{"formula": "Ge3C", "sg": "P-4m2, #115", "xc": "DFT-PBE", "volume [Å³ per atom]": 18}